DFT results

[ωB97M-V//ωB97X-D3(BJ)] gaseous Rh(C5Me5)(C2H4)⁻, anion of: (ethylene)(pentamethylcyclopentadienyl)rhodium: ground-state spin multiplicity = 2
[ωB97M-V//ωB97X-D3(BJ)] gaseous PtO(OH)2⁻, anion of: dihydroxooxoplatinum: ground-state spin multiplicity = 2
[ωB97M-V//PBE0-D3(BJ)] gaseous WF3: ground-state spin multiplicity = 4
[ωB97M-V//ωB97X-D3(BJ)] gaseous Si(O)H⁻, anion of: hydridooxosilicon: ground-state spin multiplicity = 1
[ωB97M-V//PBE0-D3(BJ)] gaseous PbBr (remark: spin-orbit coupling is treated only roughly): ground-state spin multiplicity = 2
[ωB97M-V//ωB97X-D3(BJ)] gaseous BMe(OEt)⁻, anion of: ethoxo(methyl)boron: ground-state spin multiplicity = 1
[ωB97M-V//ωB97X-D3(BJ)] gaseous Sc(OMe), name: methoxoscandium: ground-state spin multiplicity = 1
[ωB97M-V//ωB97X-D3(BJ)] gaseous SnH(NH2), name: amidohydridotin: ground-state spin multiplicity = 1
[ωB97M-V//PBE0-D3(BJ)] gaseous Mn(C5Me5)2: ground-state spin multiplicity = 2
[ωB97M-V//ωB97X-D3(BJ)] gaseous IrCp(PF3)⁻, anion of: (cyclopentadienyl)(trifluorophosphine)iridium: ground-state spin multiplicity = 2
[ωB97M-V//ωB97X-D3(BJ)] gaseous InMeI⁻, anion of: iodo(methyl)indium: ground-state spin multiplicity = 1
[ωB97M-V//ωB97X-D3(BJ)] gaseous MoCl2I, name: dichloroiodomolybdenum: ground-state spin multiplicity = 4
[ωB97M-V//ωB97X-D3(BJ)] gaseous Fe(CO)3(SMe2), name: tricarbonyl(dimethyl sulfide)iron (remark: a ground state's spin is unsure): ground-state spin multiplicity = 3
[ωB97M-V//ωB97X-D3(BJ)] gaseous TaF(NH2)⁻, anion of: amidofluorotantalum (remark: a ground state's spin is unsure): ground-state spin multiplicity = 3
[ωB97M-V//ωB97X-D3(BJ)] gaseous IrCp(N2)⁻, anion of: (cyclopentadienyl)(dinitrogen)iridium: ground-state spin multiplicity = 2
[ωB97M-V//ωB97X-D3(BJ)] gaseous In(NH3), name: ammineindium: ground-state spin multiplicity = 2